Simulation summary

At the HSE06 on r2SCAN geometries level, a Zn atom (with a share of the trapped electrons; neighbours O at 1.99, 2.00 and 2.02 Å; nearest metal Ga at 2.44 Å; 1.86 Å from the defect) at an O vacancy holding one H (charge -1; as H on metal; the missing O was bonded to 3 In and 1 Ga; nearest metals Ga at 1.5 Å, Zn at 1.9 Å, Ga at 2.2 Å, Zn at 3.2 Å and Ga at 3.3 Å) in amorphous InGaZnO<sub>4</sub> (remark: such values missed their lab check; a learned potential made the glass; metals trap two of the electrons, and in HSE06 such forms are almost never as stable as charge +1) shows a ⁶⁷Zn C_Q of -19.9 MHz and an asymmetry parameter η of the electric field gradient tensor of 0.44.
According to CCSD(T)//ωB97X-D3(BJ), the reaction TaCl<sub>2</sub>Br(g) + e⁻ → TaClBr⁺(g) + Cl⁻(g) + e⁻ (remark: not checked against measurements; a ground state's spin is unsure) has a minimum energy thermochemically required for the reaction at 0 K of 8.88 eV.
At the ωB97X-D3(BJ) level, the saddle point for the gas-phase RuF₅ + SiH₂Cl₂ → RuHF₄ + SiHCl₂F ligand-exchange reaction (quartet path) shows an imaginary frequency ν‡ (absolute value) of 127 1/cm, a length of the extra ruthenium-silicon bond connecting the two reaction partners of 2.86 Å, a Mayer bond order (MBO) of the additional Ru–Si bond linking the reactants of 0.22, a Hirshfeld group charge Q of the atoms originating from the first reactant of -0.11 e and a net spin population on the first reactant fragment of 3.00.
At the LDA + Kubo-Greenwood on PBEsol geometries level, randomly distributed substitutional O on N sites in tetragonal dimolybdenum nitride (space group I4<sub>1</sub>/amd) (12.0 per 100 lattice sites, or 36% of the N sites, atoms at rest, averaged over directions) (remark: not checked against measurements; may be somewhat high, as the method gives the perfect crystal a resistivity too; the perfect host distorts too; even the perfect host changes shape in PBEsol, so it may not keep this structure; a cell changed shape, which a film might not allow) shows an electrical resistivity in the T → 0 limit of 38.1 μΩ cm and a residual resistivity per unit defect concentration of 3.2 μΩ cm per % of sites.
At the DFT (r2SCAN) level, a free-standing 1.16 nm thick (110) film of Ag (space group Fm-3m) (8 atomic layers) (remark: not checked against measurements) shows a formation energy per atom relative to the parent bulk crystal at 0 K of 0.199 eV per atom and an excess energy normalized by the nominal surface area at 0 K of 1.07 J m-2.
According to CCSD(T)//ωB97X-D3(BJ), the gas-phase ion-pair formation e⁻ + AlHEt → AlH⁻ + C2H5⁺ + e⁻ (remark: not checked against measurements) has a minimum energy thermochemically required for the reaction at 0 K of 9.57 eV.
At the r2SCAN+rVV10 level, the reaction O-H* + HfCp2Me2 → O-Hf(C5H5)2Me* + CH4 (HfCp2Me2 = bis(cyclopentadienyl)dimethylhafnium) at a full inhibitor layer of butanethiol (bound by BuSH + OH* → C4H9S* + H2O; 3.3 per nm²), less one molecule per cell, on amorphous HfO<sub>2</sub> surface with an OH density of 6.7 nm⁻² (1.19 nm² cell) (remark: one patch of a glass that a learned potential made) shows a Bader net atomic charge of the reacting O at the saddle point of -1.30 e, a Bader net atomic charge of the reacting H at the saddle point of 0.52 e, a Bader net atomic charge of the reacting Hf at the saddle point of 2.24 e and a Bader net atomic charge of the reacting C at the saddle point of -0.42 e.
According to r2SCAN on HSE06 geometries, the H<sub>i</sub>–V<sub>B</sub> center in hexagonal boron nitride (at the measured lattice, charge 0, spin 1, about C2v symmetry, nucleus: N with 3 B at 1.44 to 1.45 Å, 2.36 Å from the atom with the most spin, mean of 2 alike, the higher in isotropic coupling's size of 2 such) has a spin density integrated over the atom's Voronoi cell of 0.051 electrons.
At the ωB97M-V//ωB97X-D3(BJ) level, the gas-phase dissociative ionization e⁻ + Ge(SiMe3)Cl3 → Ge(SiMe3)Cl2⁺ + Cl + 2 e⁻ (remark: not checked against measurements) shows a minimum energy thermochemically required for the reaction at 0 K of 10.81 eV.
At the DFT (r2SCAN) level, polar orthorhombic (Pca21) ZrO<sub>2</sub> with Mg on 3.12% of the cation sites and Mo on 3.12% of the cation sites (stress-free, one quasi-random Zr30MgMoO64 cell) (remark: not checked against measurements) shows a mean electronic dielectric constant of 5.10.
According to r2SCAN+rVV10, a C atom (in C7H6O; bonded to H, O and C, and to Si of the surface) of reacted benzaldehyde (inserted into a surface Si-Si bond) on Si(100)-(2×1), with one Cl on each dimer atom (coverage 0.85 per nm²) (remark: other products may be lower) has a bonded C–H distance of 1.10 Å, a bonded C–O distance of 1.44 Å, a bonded C–C distance of 1.50 Å, an adsorbate–surface C–Si bond length of 1.90 Å and a height above the topmost non-hydrogen atom of the adsorbate-free surface of -0.5 Å.
At the r2SCAN on r2SCAN+rVV10 geometries level, intact adsorbed CF3COOH on bare Mo(110) (coverage 0.89 per nm²) shows a work function Φ of the adsorbate/substrate system of 4.70 eV.
According to CCSD(T)//PBE0-D3(BJ), the gas-phase reaction Hhfac → CF3CCC(CF3)O + H2O (Hhfac: hexafluoroacetylacetone (enol), hfac: hexafluoroacetylacetonate) (remark: the same calculation in ωB97M-V missed its lab check on main-group barriers) has an activation enthalpy of an individual reaction step at 298 K of 352.4 kJ mol⁻¹.
According to PBE0-D3(BJ)//ωB97X-D3(BJ), gaseous n-C5H12 (name: pentane) has a first vertical ionization energy of 10.78 eV and an IP_ad of 9.84 eV.
According to ωB97X-D3(BJ), gaseous BCl(AsH3)⁻ (doublet, rearranged, anion of: (arsine)chloroboron) has a zero-point energy correction of 0.747 eV, a lowest harmonic vibrational wavenumber of 96 1/cm and a max. harmonic vib. freq. of 2530 1/cm.
At the r2SCAN-D4//ωB97X-D3(BJ) level, the gas-phase dissociative ionization e⁻ + nPrOH → nPr⁺ (rearranged) + OH + 2 e⁻ (parent molecule: 1-propanol) shows a minimum energy thermochemically required for the reaction at 0 K of 10.94 eV.
At the r2SCAN-D4//PBE0-D3(BJ) level, the gas-phase reaction GaMe2(NHMe) → GaHMe2 + HN=CH2 (remark: not checked against measurements) shows a reaction enthalpy change, ΔH<sub>rxn</sub> (298 K) of 163.5 kJ mol⁻¹.
According to HSE06-D3(BJ)//r2SCAN+rVV10, the etch step (*Si)Ge(OH)3 + H2O(g) → *SiH + Ge(OH)4(g) (H2O breaking the last Ge-Si back bond; once the site has reacted with 2 H2O) on (100)-oriented Si<sub>0.5</sub>Ge<sub>0.5</sub> with a 2×1 surface whose dimer atoms each carry one H (at the Ge that starts bonded to O at 1.78, O at 1.79, O at 1.80 and Si at 2.39 Å, whose 2.39 Å bond breaks, 1.22 nm² cell) (remark: r2SCAN+rVV10 missed its lab check on barriers; a higher saddle may lie on the way; one random arrangement of the alloy; the saddle covers only part of the step) has an E<sub>a</sub> (from the adsorbed state) of 1.92 eV and an E(TS) − E(separated reactants) of 1.48 eV.
According to HSE06-D3(BJ)//r2SCAN+rVV10, the reaction N-H* + Ru(EtCp)2 → N-Ru(EtCp)* + EtCpH (Ru(EtCp)2 = bis(ethylcyclopentadienyl)ruthenium) at a full inhibitor layer of methanesulfonic acid (bound by MeSO3H + NH2* → CH3SO3* + NH3; 3.4 per nm²), less one molecule per cell, on a-Si<sub>3</sub>N<sub>4</sub> with 4.3 NH<sub>2</sub>/nm² and 4.3 NH/nm² (1.16 nm² cell) (remark: not checked against measurements; its edge-sharing tetrahedra may be unusually reactive; one patch of a glass that a learned potential made; the separated products may be too high; the slab has a lower form) has a reaction energy between isolated reactants and isolated products of 2.30 eV.
At the harmonic transition-state theory on r2SCAN+rVV10//rev-vdW-DF2 level, the reaction of adsorbed MoOCl<sub>4</sub> with adsorbed H to give adsorbed MoOCl<sub>3</sub> and HCl on the Si-terminated hexagonal MoSi<sub>2</sub>(10-11) surface (remark: the same calculation in rev-vdW-DF2 missed its lab check on barriers; only an estimate, as no saddle converged) shows a log₁₀(k<sub>1</sub>/s⁻¹), forward step, per site with θ = 1 for each adsorbed reactant, T = 200 °C of -9.3, a log₁₀(k<sub>1</sub>/s⁻¹), forward step, per site with θ = 1 for each adsorbed reactant, T = 300 °C of -5.2, a log₁₀(k<sub>1</sub>/s⁻¹), forward step, per site with θ = 1 for each adsorbed reactant, T = 400 °C of -2.4 and a log10 of the backward rate constant in site⁻¹ s⁻¹ at 300 °C and unit coverages of 2.0.
At the DFT (r2SCAN) level, a Zn atom (bonded to 4 O; 3.44 Å from the defect) at an O vacancy (charge +2; the missing O was bonded to 2 In and 1 Ga; nearest metals In at 2.2 Å, Ga at 2.5 Å, Zn at 3.2 Å, Zn at 3.3 Å and In at 3.3 Å) in a-InGaZnO (In:Ga:Zn = 5:1:6) (remark: such values missed their lab check; a learned potential made the glass; includes a lasting rearrangement of the glass) shows a ⁶⁷Zn C_Q of -20.0 MHz and an asymmetry parameter η of the electric field gradient tensor of 0.33.
According to optB88-vdW//rev-vdW-DF2, CH<sub>3</sub>N(C)CH<sub>2</sub>CH<sub>2</sub>NC/CoAl(110) with mixed Al/Co termination (remark: the same calculation in rev-vdW-DF2 missed its lab check) has a reaction energy to form it from the gases CH<sub>4</sub>, NH<sub>3</sub> and H<sub>2</sub> of 4.84 eV.
At the transition-state theory on rev-vdW-DF2//r2SCAN+rVV10 level, bis(ethylbenzene)molybdenum adsorbed on a full inhibitor layer of aniline (bound by aniline → C6H6N* + ½ H2; 2.0 per nm²), less one molecule per cell, on bare W(110) (1.48 nm² cell, gas at 10 Pa) (remark: not checked against measurements; a structure isn't fully relaxed; with estimated vibrations) shows a log10 of the equilibrium site occupancy (fraction of sites) by the intact molecule at 250 °C, neglecting reactions of 0.0.
At the r2SCAN-D4//ωB97X-D3(BJ) level, the gas-phase ion-pair formation e⁻ + Nb(SiH3)Cl4 → NbCl4⁻ + SiH3⁺ + e⁻ (remark: not checked against measurements) shows a minimum energy thermochemically required for the reaction at 0 K of 7.29 eV.